CH$_{3}$C(CH$_{2}$)CH$_{2}$ on Ru(0001) / rev-vdW-DF2 / closest C(ads)–Ru(surf) contact: 2.13 angstrom / C–H bond length in the adsorbate: 1.14 angstrom / longest C-C bond length in the adsorbate: 1.50 angstrom